Calculated properties

gaseous CoHF2, name: difluorohydridocobalt | ωB97M-V//ωB97X-D3(BJ) (remark: not checked against measurements) | vertical ionization energy 11.31 eV | adiabatic ionization energy (the cation is rearranged) 7.94 eV | vertical electron affinity 2.05 eV | adiabatic electron affinity 2.99 eV
gaseous NiO(OH), name: hydroxooxonickel | r2SCAN-D4//ωB97X-D3(BJ) (remark: not checked against measurements) | vertical ionization energy 10.46 eV | vertical electron affinity 2.68 eV | adiabatic electron affinity 2.72 eV | anion vertical detachment energy 2.79 eV
gaseous MeN=CH2, name: N-methylmethanimine | r2SCAN-D4//ωB97X-D3(BJ) (remark: this method's mean absolute error is over its lab check's limit) | vertical ionization energy 9.66 eV
gaseous Pb(OH), name: hydroxolead | ωB97M-V//ωB97X-D3(BJ) (remark: not checked against measurements) | vertical ionization energy 7.10 eV | adiabatic ionization energy 6.98 eV | vertical electron affinity 0.61 eV | adiabatic electron affinity 0.73 eV | anion vertical detachment energy 0.78 eV
gaseous SiO(OH), name: hydroxooxosilicon | ωB97M-V//ωB97X-D3(BJ) (remark: not checked against measurements) | vertical ionization energy 10.22 eV | adiabatic ionization energy 9.10 eV | vertical electron affinity 2.25 eV | adiabatic electron affinity 2.62 eV | anion vertical detachment energy 2.93 eV
gaseous BH2Et, name: ethylborane | ωB97M-V//ωB97X-D3(BJ) | vertical ionization energy 11.31 eV | adiabatic ionization energy 10.13 eV
gaseous InF2I, name: difluoroiodoindium | PBE0-D3(BJ)//ωB97X-D3(BJ) (remark: not checked against measurements) | vertical ionization energy 10.63 eV | adiabatic ionization energy 10.13 eV | adiabatic electron affinity 2.43 eV
gaseous AlS, name: aluminium monosulfide | B2GP-PLYP-D3(BJ)//ωB97X-D3(BJ) (remark: not checked against measurements) | vertical ionization energy 9.22 eV | adiabatic ionization energy 9.02 eV | vertical electron affinity 2.52 eV | adiabatic electron affinity 2.58 eV | anion vertical detachment energy 2.60 eV
gaseous Ni(PMe3), name: (trimethylphosphine)nickel | PBE0-D3(BJ)//ωB97X-D3(BJ) (remark: not checked against measurements; the double hybrid and the other functionals disagree; a ground state's spin is unsure) | vertical ionization energy 5.41 eV | adiabatic ionization energy 5.25 eV | adiabatic electron affinity (the anion is in loosely held pieces) 0.27 eV
gaseous SnHBr3, name: tribromohydridotin | B2GP-PLYP-D3(BJ)//ωB97X-D3(BJ) (remark: not checked against measurements) | vertical ionization energy 10.83 eV | adiabatic ionization energy 10.08 eV | vertical electron affinity 0.80 eV | adiabatic electron affinity 2.05 eV | anion vertical detachment energy 3.13 eV
gaseous CoCl2(AsH3), name: (arsine)dichlorocobalt | ωB97M-V//ωB97X-D3(BJ) (remark: not checked against measurements) | vertical ionization energy 9.59 eV | vertical electron affinity 1.92 eV | adiabatic electron affinity 2.10 eV | anion vertical detachment energy 2.32 eV
gaseous PtH, name: platinum monohydride | PBE0-D3(BJ)//ωB97X-D3(BJ) (remark: not checked against measurements) | vertical ionization energy 9.36 eV
gaseous Co(OH), name: hydroxocobalt | ωB97M-V//ωB97X-D3(BJ) (remark: not checked against measurements; spin-contaminated; not a one-electron transition, so may not be a spectrum's first strong band) | vertical ionization energy 8.12 eV
gaseous FNO2, name: nitryl fluoride | B2GP-PLYP-D3(BJ)//ωB97X-D3(BJ) (remark: not checked against measurements) | vertical ionization energy 13.55 eV | adiabatic ionization energy (the cation is in loosely held pieces) 11.62 eV | adiabatic electron affinity (the anion is much stretched) 1.85 eV | anion vertical detachment energy (the anion is much stretched) 3.95 eV
gaseous Sb(NMe2)2, name: bis(dimethylamido)antimony | r2SCAN-D4//ωB97X-D3(BJ) (remark: not checked against measurements) | vertical ionization energy 6.24 eV | adiabatic ionization energy 5.95 eV | vertical electron affinity 0.51 eV | adiabatic electron affinity 0.99 eV | anion vertical detachment energy 1.25 eV
gaseous Si(O)MeCl, name: chloro(methyl)oxosilicon | B2GP-PLYP-D3(BJ)//ωB97X-D3(BJ) (remark: not checked against measurements) | vertical ionization energy 10.72 eV | adiabatic ionization energy 10.16 eV | adiabatic electron affinity 1.01 eV | anion vertical detachment energy 2.13 eV
gaseous SiH3(OCH2CF3), name: (2,2,2-trifluoroethoxy)silane | B2GP-PLYP-D3(BJ)//ωB97X-D3(BJ) (remark: not checked against measurements) | vertical ionization energy 11.30 eV | adiabatic ionization energy (the cation is in loosely held pieces) 10.28 eV
gaseous SnMeCl2, name: dichloro(methyl)tin | r2SCAN-D4//ωB97X-D3(BJ) (remark: not checked against measurements) | vertical ionization energy 8.70 eV | adiabatic ionization energy 7.88 eV | vertical electron affinity 2.28 eV | adiabatic electron affinity 3.00 eV | anion vertical detachment energy 3.35 eV
gaseous MoF4(NH2), name: amidotetrafluoromolybdenum | ωB97M-V//ωB97X-D3(BJ) (remark: not checked against measurements) | vertical ionization energy 9.93 eV | adiabatic ionization energy 9.58 eV | vertical electron affinity 1.91 eV | adiabatic electron affinity 2.59 eV | anion vertical detachment energy 3.17 eV
gaseous SiMe2(OH)2, name: dihydroxydimethylsilane | ωB97M-V//ωB97X-D3(BJ) (remark: not checked against measurements) | vertical ionization energy 10.54 eV | adiabatic ionization energy 9.56 eV
gaseous Ir(Me-amd)(CO)2, name: dicarbonyl(N,N'-dimethylacetamidinato)iridium | PBE0-D3(BJ)//ωB97X-D3(BJ) (remark: not checked against measurements) | vertical ionization energy 7.46 eV | adiabatic ionization energy 7.23 eV | adiabatic electron affinity 0.18 eV | anion vertical detachment energy 0.95 eV
gaseous imidazole | ωB97M-V//ωB97X-D3(BJ) | vertical ionization energy 8.97 eV | adiabatic ionization energy 8.67 eV
gaseous P(OEt), name: ethoxophosphorus | CCSD(T)//ωB97X-D3(BJ) (remark: not checked against measurements) | vertical ionization energy 8.09 eV | adiabatic ionization energy 7.74 eV | vertical electron affinity 0.52 eV | adiabatic electron affinity 0.66 eV | anion vertical detachment energy 0.77 eV
gaseous GaEtCl2, name: dichloro(ethyl)gallium | CCSD(T)//ωB97X-D3(BJ) | vertical ionization energy 10.73 eV
gaseous NbS2, name: niobium disulfide | CCSD(T)//ωB97X-D3(BJ) (remark: not checked against measurements) | vertical ionization energy 7.80 eV | adiabatic ionization energy 7.84 eV | vertical electron affinity 1.84 eV | adiabatic electron affinity 2.09 eV | anion vertical detachment energy 2.32 eV
gaseous RhI4, name: rhodium tetraiodide | r2SCAN-D4//ωB97X-D3(BJ) (remark: not checked against measurements) | vertical ionization energy 8.29 eV
gaseous FeI(CO)2, name: dicarbonyliodoiron | ωB97M-V//ωB97X-D3(BJ) (remark: not checked against measurements) | vertical ionization energy 8.16 eV | adiabatic ionization energy 7.74 eV
gaseous PH2(NHMe), name: (methylamino)phosphine | ωB97M-V//ωB97X-D3(BJ) (remark: not checked against measurements) | vertical ionization energy 9.34 eV | adiabatic ionization energy 8.22 eV
gaseous GeMeF2, name: difluoro(methyl)germanium | ωB97M-V//ωB97X-D3(BJ) (remark: not checked against measurements) | vertical ionization energy 9.42 eV | adiabatic ionization energy 8.25 eV | vertical electron affinity 1.81 eV | adiabatic electron affinity 2.52 eV | anion vertical detachment energy 2.94 eV
gaseous SiMe2(NEtMe), name: (ethylmethylamido)dimethylsilicon | CCSD(T)//ωB97X-D3(BJ) (remark: not checked against measurements) | vertical ionization energy 6.31 eV | adiabatic ionization energy 5.37 eV | vertical electron affinity 0.28 eV | adiabatic electron affinity 0.91 eV | anion vertical detachment energy 1.65 eV
gaseous SnMe2(OMe), name: methoxodimethyltin | CCSD(T)//ωB97X-D3(BJ) (remark: not checked against measurements) | vertical ionization energy 7.44 eV | adiabatic ionization energy 6.52 eV | vertical electron affinity 1.35 eV | adiabatic electron affinity 2.00 eV | anion vertical detachment energy 2.53 eV
gaseous HfCpH3, name: (cyclopentadienyl)trihydridohafnium | r2SCAN-D4//ωB97X-D3(BJ) (remark: not checked against measurements) | vertical ionization energy 9.31 eV | adiabatic ionization energy (the cation is rearranged) 7.83 eV | vertical electron affinity 0.25 eV | adiabatic electron affinity 0.46 eV | anion vertical detachment energy 0.68 eV